Task: estimate the r2SCAN+rVV10//rev-vdW-DF2 result for bond scission in Mo(C6H6)2* to give Mo(C6H6)* and C6H6* on Mo(110) with a pre-existing CO adlayer of density 9.1 nm⁻² (surface cell area 1.75 nm²) (remark: the same calculation in rev-vdW-DF2 missed its lab check on clean surfaces' barriers; the barrier may be too high, as the path starts above the reactants' lowest state; the path may rise further; any barrier to entering the layer is left out; only an estimate, as no saddle converged).
Answer: energy of the transition state relative to the gas-phase reactant -1.68 eV

Q: What does r2SCAN+rVV10//rev-vdW-DF2 give for Al(CH3)2Cl(ads) → Al(CH3)2(ads) + Cl(ads) on Al-terminated Al3Ti(110) at an Cl precoverage of 10.0 nm⁻² (surface cell area 1.4 nm²) (remark: the same calculation in rev-vdW-DF2 missed its lab check on clean surfaces' barriers; the surface itself rearranges; counts from the reactant's rearranged layer; may include a further rebuilding of the surface)?
A: The energy of the transition state relative to the gas-phase reactant is 2.64 eV.

Task: estimate the RPBE//rev-vdW-DF2 result for the dissociation of adsorbed AlCl3 into adsorbed AlCl2 and Cl on the Br-covered, Al-terminated Al3Ta(110) surface (7.2 Br nm⁻²) (surface cell area 1.4 nm²) (remark: the layer has a lower arrangement that the search missed; the surface itself rearranges; may include a further rebuilding of the surface; any barrier to entering the layer is left out).
Answer: energy of the transition state relative to the gas-phase reactant 0.86 eV

Task: estimate the RPBE//rev-vdW-DF2 result for the reaction Si2Cl6* → 2 SiCl3* on Si-terminated IrSi(011) (axes b < a < c) precovered with 7.6 Cl per nm² (surface cell area 1.57 nm²) (remark: the layer rearranges into a higher form than its reference, and a lower one may exist; only an estimate, as no saddle converged).
Answer: energy of the transition state relative to the gas-phase reactant 6.09 eV

Task: estimate the rev-vdW-DF2 result for SiHCl3(ads) → SiHCl2(ads) + Cl(ads) on Si-terminated NbSi2(10-12) at an Cl precoverage of 9.1 nm⁻² (surface cell area 1.53 nm²) (remark: this method missed its lab check on clean surfaces' barriers; the layer has a lower arrangement that the search missed; the surface itself rearranges; counts from the reactant's rearranged layer; the top may be too high, as its layer is in a higher form than the reactant's; the search may have missed a lower arrangement of the layer; may include a further rebuilding of the surface).
Answer: energy of the transition state relative to the gas-phase reactant 1.81 eV

Q: What does r2SCAN+rVV10//rev-vdW-DF2 give for the loss of one H atom from adsorbed HCOOH to the Ru(0001) surface, leaving COOH* and H*, at an oxygen precoverage of 5.9 atoms per nm² (surface cell area 1.02 nm²) (remark: the same calculation in rev-vdW-DF2 missed its lab check on clean surfaces' barriers; the barrier may be too high, as the path starts above the reactants' lowest state; any barrier to entering the layer is left out)?
A: The energy of the transition state relative to the gas-phase reactant is -0.43 eV.

Q: What does r2SCAN+rVV10//rev-vdW-DF2 give for the reaction AlH2(EtCp)* → AlH2* + (EtCp)* on Al/Ru-terminated RuAl(110) (remark: the same calculation in rev-vdW-DF2 missed its lab check; close to its periodic image, so may depend on the cell's size; the barrier may be too low, as DFT didn't follow the whole path; the slab's lower magnetic state isn't used)?
A: The energy of the transition state relative to the gas-phase reactant is -3.76 eV.

Task: estimate the RPBE//rev-vdW-DF2 result for the reaction HCOOH* → HCO* + OH* on Rh(111) precovered with 1.3 acac per nm² (1.57 nm² cell, acac: acetylacetonate) (remark: the barrier may be too high, as the path starts above the reactants' lowest state; any barrier to entering the layer is left out).
Answer: energy of the transition state relative to the gas-phase reactant 0.76 eV

Q: What does rev-vdW-DF2 give for the loss of one H atom from adsorbed BH3 to the Ir(211) surface, leaving BH2* and H*, at a fluorine precoverage of 14.6 atoms per nm² (surface cell area 1.09 nm²) (remark: this method missed its lab check on clean surfaces' barriers; the layer has a lower arrangement that the search missed; the barrier may be far too high, as the path may not begin at the reactant's lowest pose; the saddle has no imaginary mode on a rigid slab; the layer rearranges into a higher form than its reference, and a lower one may exist; any barrier to entering the layer is left out; the saddle is mainly another motion than the bond's breaking)?
A: The energy of the transition state relative to the gas-phase reactant is -1.44 eV.

Q: What does optB88-vdW//rev-vdW-DF2 give for the reaction SiH3N(CH3)2* → N(CH3)2* + SiH3* on Si-terminated TaSi2(10-12) precovered with 7.9 Cl per nm² (1.53 nm² cell) (remark: the same calculation in rev-vdW-DF2 missed its lab check on clean surfaces' barriers; the layer has a lower arrangement that the search missed; the surface itself rearranges; the layer rearranges into a higher form than its reference, and a lower one may exist; may include a further rebuilding of the surface; any barrier to entering the layer is left out)?
A: The energy of the transition state relative to the gas-phase reactant is 0.06 eV.

Task: estimate the rev-vdW-DF2 result for the reaction SiHCl3* → SiCl3* + H* on Ru/Si-terminated CsCl-type RuSi(110) precovered with 12.3 O per nm² (0.97 nm² cell) (remark: this method missed its lab check on clean surfaces' barriers; the layer has a lower arrangement that the search missed; the barrier may be too high, as the path starts above the reactants' lowest state; the surface itself rearranges; counts from the reactant's rearranged layer; the top may be too high, as its layer is in a higher form than the reactant's; the search may have missed a lower arrangement of the layer; may include a further rebuilding of the surface).
Answer: energy of the transition state relative to the gas-phase reactant 1.26 eV

Q: What does r2SCAN+rVV10//rev-vdW-DF2 give for the reaction Ni(tmeda)Cl2* → NiCl2* + tmeda* on Al/Ni-terminated NiAl(110) precovered with 11.0 H per nm² (1.64 nm² cell, tmeda: tetramethylethylenediamine) (remark: the same calculation in rev-vdW-DF2 missed its lab check on clean surfaces' barriers; any barrier to entering the layer is left out; only an estimate, as no saddle converged; may be bound too weakly, as this method favours another spin)?
A: The energy of the transition state relative to the gas-phase reactant is -0.92 eV.